DFT results

compound	symmetry	system	observed	functional	ε∞
Sr2YTaO6	P2_1/c, no. 14	geometry optimized at the r²SCAN-D4 level	-	r2SCAN	4.04
cubic SrF2	Fm-3m	-	electronic permittivity 2.07 (fluorite, 80 K)	PBE+D3	2.24
cubic Mg2Si	-	at the r²SCAN equilibrium geometry	electronic permittivity 13.3	r²SCAN with independent particles and G0W0's gap	12.7
CaO	-	-	electronic permittivity 3.4 (square of refractive index)	PBE+D3	3.80